Calculated properties

r2SCAN with HSE06 band edges gives interstitial H in Cu2BeSnS4 [I-42m] (in the growth that favours it most) (remark: further charges may be stable) a formation energy with Fermi level in mid gap of 1.63 eV.